compound; system; theory; remark; Hf-177 isotropic HFCC [MHz]; ¹⁷⁷Hf dipolar HFC A_dip (A∥ = A_iso + 2A_dip) [MHz]
m-hafnium(IV) oxide; V_O–Nb_Hf center, charge -1, spin 1, on the O site with 4 Hf at a mean 2.20 Å, about C1 symmetry, nucleus: Hf with 6 O at 2.07 to 2.20 Å, 3.27 Å from the atom with the most spin; DD-PBE0 on HSE06 geometries; "hardly checked against measurements for such a metal; the isotropic part lacks core polarization"; -9.82; 1.17